According to r2SCANh+SOC, BaCaBeSb2 (Cmc21, orthorhombic) (at 1 GPa) has a theoretical direct band gap of 0.887 eV.
At the DFT-r2SCAN level, MnFe2Ga (Fm-3m, cubic) (remark: not the ground state) shows a magnetization M of 1.96 μ_B/atom.